Simulation summary

Formula  Symmetry  Method  Heat of formation [eV/atom]  measured
Li12Pa3IrSe16  P1, no. 1  DFT (r2SCAN)  -1.32  -
AgGa2AsSe2  I-4m2  DFT (r2SCAN)  -0.49  -
rock-salt SnSe  -  r²SCAN+rVV10  -0.44  SnSe (Pnma): formation enthalpy = -94.1 kJ/mol (298 K)
UFeGa5  P4/mmm  DFT (r2SCAN)  -0.31  -
La2MgMnO6  R-3, no. 148  DFT (r2SCAN)  -3.19  -
Sr24HfTi7O40  I-4m2, no. 119  r²SCANh  -3.20  -
Tl3NbO4  P6_3, no. 173  DFT (r2SCAN)  -1.71  -
W23ReN48  C222  DFT (r2SCAN)  -0.28  -
Sc5HfN6  C2/m, no. 12  DFT (r2SCAN)  -2.20  -
Sr(C3HO4N4)2·4H2O  C2/c  r²SCAN+rVV10  -0.57  -
Li2MnZr6Cl15  I4/mmm, no. 139  r²SCAN+rVV10  -1.98  -
beta-HfMo2O8  C2/c  r²SCAN+rVV10  -2.58  -